Simulation summary

- Sb2TeSe2(0001) [R3m] grown on SrAl4O7(100) [C2/c]: r2SCAN+rVV10 W_sep 0.318 J/m2, shortest nearest-neighbor distance across the interface 3.08 Å, interface dipole Δ 0.0773 eV